{"formula": "bare W(110)", "case": "In atom (bonded to 4 W of the surface) of reacted InCl3 (split into In (on W) and 3 × Cl (on W)), coverage 0.88 per nm²", "xc": "r²SCAN+rVV10", "remark": "other products may be lower", "shortest adsorbate–surface In–W distance [angstrom]": 2.80, "max. In-W bond length (adsorbate-substrate) [angstrom]": 3.21, "height above the topmost non-hydrogen atom of the adsorbate-free surface [angstrom]": 2.3}